First-principles data

crystal	space group	system	method	calculated energy band gap [eV]	measured
chalcopyrite ZnSiN$_{2}$	-	-	DFT (r2SCAN)	3.8	-
CsTlCaBrI$_{3}$	Imm2	-	hybrid DFT (HSE06)	4.2	-
ReMoS$_{3}$Te	P3m1	-	HSE06+D3(BJ)	0.0	-
NiAs-type AlAs	-	(0001) biaxial strain, ε = +1.2%	SCAN	0.0	unstrained AlAs (cubic, F-43m): band gap = 2.16 eV (indirect)